Computed values

rev-vdW-DF2 predicts that the (100) surface of LaPd2GaGe (P4/nmm) (8.6 Å film) (remark: doubtful: it includes the strain energy of another functional's geometry) has a specific surface energy of 1.30 J m-2.

PET-OMat-S (machine-learned potential) predicts that the (001) face of orthorhombic Fe₅Al₆ (Immm) (17.7 Å film) has a specific surface energy of 1.79 J m-2.

LDA predicts that the (101) face of tetragonal Ag₅Cu₄ (I4/mmm) (11.3 Å film) (remark: doubtful: it includes the strain energy of another functional's geometry) has a specific surface energy of 1.48 J m-2.

HSE06 gives the (100) face of tetragonal nickel tantalate (P4₂/mnm) (4.7 Å film) a specific surface energy of 1.13 J m-2.

r²SCAN predicts that the (001) face of orthorhombic RaAg₂SnSe₄ (I222) (8.5 Å film) has a specific surface energy of 0.28 J m-2.

HISS gives the (11-20) face of wurtsalt ZnZrN₂ (4.9 Å film) (remark: doubtful: it includes the strain energy of another functional's geometry) a specific surface energy of 1.79 J m-2.

PBEsol predicts that the (110) face of tetragonal Hf₂Au₃ (I4/mmm) (9.8 Å film) has a specific surface energy of 1.47 J m-2.

AM05 gives the (11-20) face of trigonal lanthanum lutetium oxide (P3m1) (5.6 Å film) a specific surface energy of 1.29 J m-2.

HSE06 predicts that the (311) face of Cu3Au-type TaIr₃ (4.7 Å film) (remark: doubtful: it includes the strain energy of another functional's geometry) has a specific surface energy of 3.55 J m-2.

HSE06 predicts that the (11-20) face of trigonal Ge₃Si₂C (P3m1) (5.5 Å film) (remark: doubtful: it includes the strain energy of another functional's geometry) has a specific surface energy of 0.55 J m-2.

r²SCAN predicts that the (101) face of tetragonal VRh (P4/mmm) (10.8 Å film) (remark: doubtful: the cells may differ in a second way, such as a distortion that only some of them made, so their differences needn't come from the stated change) has a specific surface energy of 2.33 J m-2.

MS-B86bl predicts that the (110) face of tetragonal Zr₄AuAg (P4/mmm) (9.2 Å film) (remark: doubtful: it includes the strain energy of another functional's geometry) has a specific surface energy of 1.75 J m-2.

MACE-MPA-0 (machine-learned potential) predicts that the (010) face of monoclinic AgCuAl (P2₁/m) (11.0 Å film) has a specific surface energy of 0.84 J m-2.

PET-MAD-S 1.6 (machine-learned potential) gives the (100) face of tetragonal CaPt₂GaSi (P4/nmm) (6.2 Å film) a specific surface energy of 1.08 J m-2.

PBEsol predicts that the (10-10) face of hexagonal Pd₃In (P6₃/mmc) (9.8 Å film) has a specific surface energy of 1.35 J m-2.

HISS predicts that the (110) face of orthorhombic Sr₃Bi₂O (Cmcm) (11.3 Å film) (remark: doubtful: it includes the strain energy of another functional's geometry) has a specific surface energy of 0.55 J m-2.

r²SCAN predicts that the (010) face of orthorhombic aluminum niobate (P2₁2₁2) (4.9 Å film) has a specific surface energy of 1.17 J m-2.

HSE06 predicts that the (11-20) face of hexagonal BaAuO₂ (P6₃/mmc) (6.3 Å film) (remark: doubtful: it includes the strain energy of another functional's geometry) has a specific surface energy of 0.30 J m-2.

HSE06 gives the (110) surface of Mo2C (Pbcn) (11.1 Å film) (remark: doubtful: it includes the strain energy of another functional's geometry) a specific surface energy of 3.09 J m-2.

HSE06 predicts that the (0001) face of beta-germanium nitride (7.7 Å film) has a specific surface energy of 2.32 J m-2.

TM gives the (100) surface of ScZrTaO6 (P42nm) (7.2 Å film) (remark: doubtful: it includes the strain energy of another functional's geometry) a specific surface energy of 1.38 J m-2.

MACE-MPA-0 (machine-learned potential) predicts that the (110) surface of Hf5MnRh4 (P4/mmm) (4.5 Å film) has a specific surface energy of 1.54 J m-2.

HSEsol gives the (10-10) surface of Y2RuFe3 (P63/mmc) (13.1 Å film) (remark: doubtful: it includes the strain energy of another functional's geometry) a specific surface energy of 1.33 J m-2.

LDA gives the (100) face of tetragonal Hf₂Sn (I4/mcm) (13.6 Å film) (remark: doubtful: it includes the strain energy of another functional's geometry) a specific surface energy of 2.21 J m-2.

mBEEF predicts that the (10-11) face of rhombohedral Nb₂W₅ (R-3m) (7.6 Å film) (remark: doubtful: it includes the strain energy of another functional's geometry) has a specific surface energy of 3.49 J m-2.

PET-OMat-S (machine-learned potential) predicts that the (001) face of orthorhombic ScTiNi (Pnma) (7.3 Å film) has a specific surface energy of 1.58 J m-2.

r²SCAN+rVV10+SOC predicts that the (110) surface of Zr2Ti2N3 (C2/m) (9.0 Å film) (remark: doubtful: it includes the strain energy of another functional's geometry) has a specific surface energy of 2.82 J m-2.

vdW-DF-C09 predicts that the (110) face of tetragonal MnAlSi (I4mm) (8.5 Å film) (remark: doubtful: it includes the strain energy of another functional's geometry) has a specific surface energy of 2.31 J m-2.

HISS gives the (010) surface of RbLiCdS2 (C2/m) (8.4 Å film) (remark: doubtful: it includes the strain energy of another functional's geometry) a specific surface energy of 0.43 J m-2.

r²SCAN predicts that the (100) face of orthorhombic Ca₂LaIr (Pnma) (7.5 Å film) has a specific surface energy of 0.70 J m-2.

PBEsol gives the (11-20) face of trigonal RhCoCu₂Al₆ (P3m1) (4.1 Å film) a specific surface energy of 1.65 J m-2.

PBEsol predicts that the (010) surface of CaRhZn (Pnma) (6.6 Å film) has a specific surface energy of 1.11 J m-2.